Calculated properties

formula, symmetry, case, theory, remark, result, experiment
FeNb₂S₆, "Cm, No. 8", -0.8% axial strain in the [010] direction, HSE06+D3, -, average electron effective mass 0.78 m0, -
Zr6TiV3Ag2, Cmmm, -, DFT-PBEsol, doubtful, volumetric mass density 7.170 g/cm³; average nearest-neighbor distance 2.854 Å; length of lattice vector a 6.501 Å; lattice constant b 21.14 Å; cell length c 6.496 Å, -
Rb₂LiCrH₆, "P-3m1, No. 164", -, DFT-PBEsol, -, ΔHf -0.23 eV/atom, -
Cu₂ZnGeSe₄, "Ama2, No. 40", -, DFT (r2SCAN), -, energy per atom referenced to the I-42m atomic arrangement 0.583 meV atom⁻¹, -
C₂H₅SbO₂, "P1, No. 1", P = 4 GPa, HSE06+BSE, -, exciton binding energy (lowest direct state) 1.495 eV; spectral position of the lowest-energy bright exciton 3.731 eV; index of refraction at 589 nm (excitons included) 2.117, -
Sr₂Sc₂O₅, "P4/mmm, No. 123", biaxially strained by -2.25% in the (100) plane, hybrid DFT (HSE06), -, theoretical E_gap 3.60 eV, -
Co₅NiO₈, "F-43m, No. 216", -, DFT (r2SCAN), -, volume 10.0 Å3/atom, -
1T-SnSe₂, -, biaxially strained by +0.75% in the (10-10) plane, N12-SX, -, average electron effective mass 0.38 m0, "unstrained SnSe2 (trigonal, P-3m1): electron mass = 2.9 m_e (density-of-states)"
Zr₅SSe₉, "P3m1, No. 156", biaxially strained by -1% in the (0001) plane, HSE06+D3, -, length of lattice vector a 3.725 Å; cell length c 31.53 Å; volumetric mass density 5.254 g/cm³; average nearest-neighbor distance 2.658 Å; minimum first-shell coordination distance d_min of Zr 2.556 Å; maximum first-shell Zr–neighbour separation r_max 2.687 Å, -
In₃AlP₂Sb₂, "Amm2, No. 38", -, PET-MAD-S 1.6+D3(BJ) (machine-learned potential), -, energy per atom referenced to the Cmm2 atomic arrangement 4.117 meV atom⁻¹, -
Co₅Fe, "Cmmm, No. 65", -, PET-OMat-S (machine-learned potential), -, ΔHf 0.01 eV/atom, -
CrAu4Mg3, I4/mmm, -, DFT (r2SCAN), not the ground state, total magnetic moment per atom 0.52 μB per atom, -
Fe5Ni2, C2/m, -, DFT-PBEsol, -, total magnetic moment per atom 1.97 μB per atom, -
YLuCu₂In₄, "Amm2, No. 38", -, hybrid DFT (HSE06), -, volume 21.3 Å3/atom, -
alpha-Ta₂C, -, biaxially strained by +1.5% in the (11-20) plane, DFT (r2SCAN), -, length of lattice vector a 3.142 Å; cell length c 5.020 Å; volumetric mass density 14.65 g/cm³; average nearest-neighbor distance 2.194 Å; minimum first-shell coordination distance d_min of Ta 2.194 Å; maximum first-shell Ta–neighbour separation r_max 2.222 Å, "unstrained Ta2C (P-3m1): density = 15 g/cm³; unstrained Ta2C (anti-CdI2 type, P-3m1): a = 3.104, c = 4.939 Å (neutron powder diffraction)"
ZrTi5AlAs2, Amm2, -, DFT-PBEsol, -, ΔHf -0.62 eV/atom, -